According to HSE06 on r2SCAN+rVV10 geometries, N-doped Pca2₁ HfO₂ with N substituting on 3.12% of the anion sublattice and compensating O vacancies on 1.56% of O sites (mechanically free, Hf₃₂O₆₁N₂ cell, lowest of the unconstrained pathways found for reversing the polarization of 32 formula units) has a computed E_gap (at the transition state) of 4.85 eV.
At the HSE level, monoclinic HfO₂ of space group P21/c with a cation-site Zr fraction of 50%, dopants filling adjacent cation planes in sequence normal to the polar phase's b axis (supercell of Hf₁₆Zr₁₆O₆₄, σ_ij = 0 for all components) shows a computed E_gap (counting any defect levels) of 5.47 eV.
At the HSE06 on r2SCAN+rVV10 geometries level, a 3-layer stack of GaS in AbbA BccB AbbA stacking (sites lettered from the bottom, anions in capitals) (remark: not checked against measurements) shows a computed E_gap of 2.67 eV.
At the r2SCAN+rVV10 level, HfO₂, tetragonal, S.G. P42/nmc, cation sites 6.25% Al and 6.25% Nb (ε_xx = ε_yy = 0% referred to the polar phase's (001) plane, this phase's own lowest-energy orientation, one SQS realization, Hf₂₈Al₂Nb₂O₆₄) (remark: not checked against measurements; the tetragonal cell is distorted, and is tetragonal only on average) shows a computed E_gap (counting any defect levels) of 3.64 eV.
At the DFT-LDA level, layered hexagonal phase of ZnO with a magnesium cation fraction of 33.3%, constrained to stay flat (lattice-matched in plane to wurtzite (0001), biaxially strained by +1%, one SQS supercell (Zn₃₂Mg₁₆O₄₈)) (remark: the same calculation in HSE06 missed its lab check) shows a computed E_gap (counting any defect levels) of 1.97 eV.
According to HSE06 on r2SCAN+rVV10 geometries, HfO₂ in the tetragonal P42/nmc structure with Al replacing 12.5% of the cations, charge-balanced by vacancies on 3.12% of the O sites (ε_xx = ε_yy = +2% referred to the polar phase's (001) plane, this phase's own lowest-energy orientation, one SQS realization, Hf₂₈Al₄O₆₂) (remark: not checked against measurements; the tetragonal cell is distorted, and is tetragonal only on average) has a computed E_gap (counting any defect levels) of 5.83 eV.
At the HSE06 on r2SCAN+rVV10 geometries level, wurtzite GaN with Lu on 8.33% of the cation sites ((0001) film at -1% biaxial strain, one quasi-random Ga44Lu4N48 cell, uniform polarization reversal through the layered hexagonal structure) shows a computed E_gap (at the transition state) of 3.28 eV.
According to HSE06 on r2SCAN+rVV10 geometries, polar o-Hf₀.₅Zr₀.₅O₂ co-doped on the cation sublattice with Ga (3.12%) and Ta (3.12%) (0 GPa, one Hf₁₅Zr₁₅GaTaO₆₄ quasirandom supercell, spatially uniform +P to −P switching, tetragonal pathway) has a computed E_gap (at the transition state) of 5.58 eV.
According to r2SCAN+rVV10, Mg-substituted wurtzite BeO (41.7% cation-site substitution) (fully relaxed Be₂₈Mg₂₀O₄₈ supercell, one special quasi-random structure) (remark: the same calculation in HSE06 missed its lab check) has a computed E_gap (counting any defect levels) of 5.48 eV.
According to HSE06 on r2SCAN+rVV10 geometries, B-substituted wurtzite Al₀.₆₇Sc₀.₃₃N (16.7% cation-site substitution) ((0001) film, +1% biaxial strain, one Al₂₄Sc₁₆B₈N₄₈ SQS) (remark: this method missed its lab check) has a computed E_gap (counting any defect levels) of 3.20 eV.
According to HSE06 on r2SCAN+rVV10 geometries, monoclinic P21/c ZrO₂ co-doped with Lu (12.5%) and Ta (12.5%) on the cation sublattice (fully relaxed Zr₂₄Lu₄Ta₄O₆₄ supercell, one special quasi-random structure) (remark: not checked against measurements) has a computed E_gap (counting any defect levels) of 4.94 eV.
At the HSE level, germanium-doped tetragonal-phase Hf₀.₅Zr₀.₅O₂ (P42/nmc), doping level 25% of cation sites (fully relaxed Hf₁₂Zr₁₂Ge₈O₆₄ supercell, one special quasi-random structure) (remark: not checked against measurements; the tetragonal cell is distorted, and is tetragonal only on average) shows a computed E_gap (counting any defect levels) of 5.43 eV.